DFT results

According to DFT (PBEsol), monoclinic Ta2SrS5O in No. 8 (under uniaxial strain of +1% in the [001] direction) has a volume of 21.7 Å³/atom.
According to BEEF-vdW, tetragonal GaAuSe2 in No. 115 has a formation energy of -0.29 eV/atom.
At the DFT (r2SCAN) level, monoclinic PbSnK4Se2Te2 in No. 6 shows a computed smallest direct gap of 1.452 eV.
At the DFT (LDA) level, hexagonal AlPt3 in No. 187 (with the lattice vectors of Au3Al) shows a density of states within about 0.2 eV of the Fermi level of 0.577 states/eV per atom.
According to DFT (PBEsol), monoclinic Cu3SrBa2O6 in No. 12 (biaxially strained by +2.4% in the (100) plane) has a lowest optical phonon at the zone centre (negative if imaginary) of 100.4 cm⁻¹.
At the DFT (PBEsol) level, tetragonal Ga3Al3Ni4Mo2 in No. 139 shows a lowest optical phonon at the zone centre (negative if imaginary) of 97.03 cm⁻¹.
At the SOGGA level, Hf4CN2 in I-4m2 shows a formation energy of -1.44 eV/atom.
At the BLYP level, tetragonal CoMgO2 in No. 123 (remark: not the ground state) shows a formation energy of -1.82 eV/atom.
According to DFT (r2SCAN), monoclinic PdK2O3 in No. 12 has a lowest optical phonon at the zone centre (negative if imaginary) of 54.96 cm⁻¹.
According to AM05, tetragonal In2Ir in No. 123 has an elastic constant C13 of 83.70 GPa, an elastic constant C33 of 222.8 GPa, an elastic constant C44 of 34.97 GPa, a Poisson's ratio (Hill average) of 0.314, a longitudinal speed of sound in a polycrystal of 3.870 km/s and a transverse speed of sound in a polycrystal of 2.015 km/s.
At the hybrid DFT (HSE06) level, cubic Pd3Al in No. 221 shows a volume of 14.5 Å³/atom.
According to DD-RSH-CAM, 6H-silicon carbide (biaxially strained by +3% in the (11-20) plane) has a computed smallest direct gap of 4.179 eV. As measured, unstrained SiC (cubic, F-43m) has a smallest direct gap of 6.0 eV (300 K).
According to SevenNet-l3i5 (machine-learned potential), monoclinic AlNiCo2NbTi in No. 12 has a volume of 13.1 Å³/atom.
According to HSE06+D3, monoclinic C3IN in No. 11 (P = 1.5 GPa) (remark: without LO-TO splitting) has a highest zone-center phonon frequency of 2380 cm-1.
According to DFT (PBEsol), cubic RuNb3 in No. 225 (P = 10 GPa) (remark: without LO-TO splitting) has a highest zone-center phonon frequency of 247 cm-1.
According to DFT (r2SCAN), trigonal Ca2SF2 in No. 164 has a lowest optical phonon at the zone centre (negative if imaginary) of 158.1 cm⁻¹, a mean electronic relative permittivity of 3.174, a long-wavelength refractive index (mean over directions) of 1.781 and a birefringence (extraordinary less ordinary index) of -0.081.